crystal	case	method	remark	result
regular Si-Si bond with added NH near the interface of SiO2 on Si0.5Ge0.5(001) strained to Si	1.6 Å from interface 1 on the Si0.5Ge0.5 side	DFT (r2SCAN)	one site in one model; a lower structure may be missing; not checked against measurements	passivation reaction energy (negative if exothermic) exchanging atoms with N2 molecules and H2 molecules (Fermi level at mid-gap of Si0.5Ge0.5) -1.41 eV; passivation reaction energy (negative if exothermic) from NH3, releasing H2 (Fermi level at mid-gap of Si0.5Ge0.5) -0.42 eV
V_O with NH added near the interface between amorphous HfO2 and monolayer WSe2	2.0 Å deep in a-HfO2, measured from interface 1	HISS	one site in one model; the defect moves or rebonds away from this site; includes a wider rearrangement of the stack; a lower structure may be missing; not checked against measurements	passivation reaction energy (negative if exothermic) exchanging atoms with N2 molecules and H2 molecules (Fermi level at mid-gap of monolayer WSe2) -1.95 eV; passivation reaction energy (negative if exothermic) from NH3, releasing H2 (Fermi level at mid-gap of monolayer WSe2) -0.72 eV